{"formula": "GaIn₂BAs₄", "sg": "#156", "xc": "PET-OMAD-S (machine-learned potential)", "isotropic shear modulus μ (Hill approximation) [GPa]": 27.95, "Young's modulus E in the Hill approximation [GPa]": 73.19, "elastic modulus C11 [GPa]": 93.30, "elastic modulus C12 [GPa]": 47.54, "elastic modulus C13 [GPa]": 37.06, "elastic modulus C33 [GPa]": 154.6}
{"formula": "SrPd₂Pt₂Ag", "sg": "#44", "xc": "PET-OMAD-S (machine-learned potential)", "isotropic shear modulus μ (Hill approximation) [GPa]": 52.44, "Young's modulus E in the Hill approximation [GPa]": 139.2, "maximum zone-centre vibrational frequency of the computational cell [cm^-1]": 260.5, "mixing energy relative to SrPd₄Ag and SrPt₄Ag in the F4̄3m structure [meV atom⁻¹]": -5.492, "VRH Poisson's ratio": 0.328, "aggregate compressional wave velocity V_P [km s⁻¹]": 4.071}
{"formula": "Mn₃Fe", "sg": "#221", "xc": "PET-OMAD-S (machine-learned potential)", "isotropic shear modulus μ (Hill approximation) [GPa]": 124.2, "Young's modulus E in the Hill approximation [GPa]": 324.6, "elastic modulus C11 [GPa]": 372.1, "elastic modulus C12 [GPa]": 233.4, "elastic modulus C44 [GPa]": 183.5, "VRH Poisson's ratio": 0.306}
{"formula": "SrScSb", "sg": "#129", "xc": "PET-OMAD-S (machine-learned potential)", "isotropic shear modulus μ (Hill approximation) [GPa]": 28.93, "Young's modulus E in the Hill approximation [GPa]": 70.82, "elastic modulus C11 [GPa]": 79.90, "elastic modulus C12 [GPa]": 19.81, "elastic modulus C13 [GPa]": 27.28, "elastic modulus C33 [GPa]": 76.57}